Crystal & Symmetry & Functional & Result \\
\hline
tetragonal Nb4TiMo3 & P4/mmm & PET-MAD-S 1.6 (machine-learned potential) & second-order elastic constant C44 41.03 GPa; VRH Poisson's ratio 0.335; longitudinal wave velocity of the polycrystalline aggregate 4.872 km s⁻¹; transverse sound velocity v_t of the polycrystalline aggregate 2.428 km s⁻¹; Θ_D (elastic) 314.7 K \\
tetragonal Ba2Zn2AsSbF2 & P4mm & PET-MAD-S 1.6 (machine-learned potential) & second-order elastic constant C44 32.06 GPa; VRH Poisson's ratio 0.268; longitudinal wave velocity of the polycrystalline aggregate 3.780 km s⁻¹; transverse sound velocity v_t of the polycrystalline aggregate 2.129 km s⁻¹; Θ_D (elastic) 248.8 K \\
zircon-type YAsO4 & I41/amd & PET-OMAD-S (machine-learned potential) & second-order elastic constant C44 60.71 GPa; highest phonon frequency at q = 0 for the cell used in the calculation 851.0 cm^-1; VRH Poisson's ratio 0.313; longitudinal wave velocity of the polycrystalline aggregate 6.604 km s⁻¹; transverse sound velocity v_t of the polycrystalline aggregate 3.444 km s⁻¹; Θ_D (elastic) 485.4 K \\
hexagonal RbCuSe & P-6m2 & PBEsol & second-order elastic constant C44 16.17 GPa; VRH Poisson's ratio 0.252; longitudinal wave velocity of the polycrystalline aggregate 3.749 km s⁻¹; transverse sound velocity v_t of the polycrystalline aggregate 2.159 km s⁻¹; Θ_D (elastic) 242.8 K \\